* Ni3Si4(010) surface in C2/m, monoclinic, 3.6 Å film: PET-OMat-S (machine-learned potential) surface energy 1.39 J/m2
* Ba4CaAg(110) surface in P4/mmm, tetragonal, 11.6 Å film: WC (remark: doubtful: it includes the strain energy of another functional's geometry) surface energy 0.54 J/m2
* ordered Mg0.2Cd0.2Zn0.6Te(010) surface in Imm2, orthorhombic, 8.8 Å film: r²SCAN surface energy 0.31 J/m2
* L12 ZrPt3 in Pm-3m, (111) surface, 9.2 Å film: HSE06 (remark: doubtful: it includes the strain energy of another functional's geometry) surface energy 1.96 J/m2
* tetragonal perovskite cesium strontium chloride(100) surface, 7.8 Å film: r²SCAN surface energy 0.26 J/m2
* MgLaSn in P4/nmm, (100) surface, 4.6 Å film: optB88-vdW surface energy 1.04 J/m2
* Sc4AsSe4(110) surface in I4/m, tetragonal, 18.0 Å film: GAM surface energy 0.64 J/m2
* PbSn2Te3(100) surface in Immm, orthorhombic, 9.0 Å film: HSE06 (remark: doubtful: it includes the strain energy of another functional's geometry) surface energy 0.20 J/m2
* V8Cr(100) surface in I4/mmm, tetragonal, 4.4 Å film: HSE06 (remark: doubtful: it includes the strain energy of another functional's geometry) surface energy 2.64 J/m2
* Mg2AuAg in Fm-3m, (110) surface, 13.9 Å film: PBEsol surface energy 0.98 J/m2
* Cu2SiSe3(010) surface in Imm2, orthorhombic, 11.5 Å film: r²SCAN+D3(BJ)-ATM surface energy 0.41 J/m2
* Mg2PtSn(0001) surface in P63/mmc, hexagonal, 4.2 Å film: HSE06 (remark: doubtful: it includes the strain energy of another functional's geometry) surface energy 0.98 J/m2
* LaTiSb2(101) surface in P4/nmm, tetragonal, 11.9 Å film: HSEsol (remark: doubtful: it includes the strain energy of another functional's geometry) surface energy 1.08 J/m2
* ScHfP2(110) surface in I41/amd, tetragonal, 9.2 Å film: r²SCAN+SOC surface energy 1.69 J/m2
* LaY3S6(010) surface in P21/m, monoclinic, 7.9 Å film: HSE06 surface energy 0.80 J/m2
* Y2ScRh3(100) surface in Cmmm, orthorhombic, 9.4 Å film: vdW-DF3-opt1 (remark: doubtful: it includes the strain energy of another functional's geometry) surface energy 1.61 J/m2
* CrTi2MoN4(11-20) surface in P3m1, trigonal, 7.0 Å film: PBEsol surface energy 2.53 J/m2
* Cs2MgI4 in I4/mmm, (100) surface, 5.8 Å film: HSE06 surface energy 0.07 J/m2
* LaBiO2Te(100) surface in I4mm, tetragonal, 8.1 Å film: PBEsol surface energy 0.79 J/m2
* CeCu2Si2(100) surface in I4/mmm, tetragonal, 6.0 Å film: r²SCAN surface energy 1.75 J/m2
* Nb2MoNi(110) surface in P4/mmm, tetragonal, 4.5 Å film: PBEsol surface energy 2.39 J/m2
* Cs2WO2F4(010) surface in C2/m, monoclinic, 9.2 Å film: HISS (remark: doubtful: it includes the strain energy of another functional's geometry) surface energy 0.19 J/m2
* Sc6Ge2PTe3(010) surface in C2/m, monoclinic, 11.8 Å film: r²SCAN surface energy 1.26 J/m2
* ramsdellite TiO2 in Pnma, (100) surface, 9.4 Å film: MS2 (remark: doubtful: it includes the strain energy of another functional's geometry) surface energy 0.75 J/m2; vs experiment: TiO2 (rutile, P42/mnm): mean surface energy 2.2 J/m² (anhydrous surface)
* Y8FeGa2(110) surface in C2/m, monoclinic, 4.8 Å film: HSE06 (remark: doubtful: it includes the strain energy of another functional's geometry) surface energy 0.89 J/m2
* Y3Ru2Ge4(010) surface in C2/m, monoclinic, 8.6 Å film: PET-MAD-S 1.6 (machine-learned potential) surface energy 1.58 J/m2
* Hf2PSe(11-20) surface in R3m, rhombohedral, 5.4 Å film: PBEsol surface energy 1.40 J/m2
* Sr5Si4(010) surface in C2/m, monoclinic, 7.2 Å film: HSE06 (remark: doubtful: it includes the strain energy of another functional's geometry) surface energy 0.89 J/m2
* La2Y2Ge2O(100) surface in I4/mmm, tetragonal, 11.3 Å film: PBEsol surface energy 1.13 J/m2
* Ti4MoIr3 in I4/mmm, (100) surface, 6.6 Å film: PET-OMAD-S (machine-learned potential) surface energy 2.45 J/m2
* powellite (calcium molybdenum oxide), (101) slab, 4.7 Å film: PBEsol surface energy 0.46 J/m2
* ordered In0.75Ga0.25As(11-20) surface in P3m1, trigonal, 10.5 Å film: r²SCAN surface energy 0.48 J/m2